Simulation summary

crystal; system; functional; dTS(Ti–N) of the bond cleaved in the reaction [Å]; lower bound on the magnitude of the imaginary vibrational frequency at the transition state [1/cm]
clean (0001) surface of ruthenium; reaction Ti(NMe2)4 → Ti(NMe2)3* + NMe2* (Ti(NMe2)4 = tetrakis(dimethylamido)titanium), simulation cell cross-section 1.01 nm²; r2SCAN+rVV10; 2.48; 213